First-principles data

A surface Hf atom (bonded to 7 O and H; 2.0 Å below the adsorbate-free surface's top heavy atom) beside intact adsorbed SiH3(NMe2) on hydroxylated m-HfO₂(1̄11) slab with 2.3 singly coordinated and 2.3 bridge-bonded OH groups per nm² of surface (surface coverage 0.76 nm⁻²) was studied in HSE06 ΔSCF on r2SCAN+rVV10 geometries (remark: its lab check passed, but had no case like this; its calibration, in a metal, may not carry over; less sure for a transition metal in a compound), where its Hf 4f7/2 core-level binding energy (CLBE, from the surface's pre-adsorption vacuum level, aligned to one measured peak) equals 21.42 eV.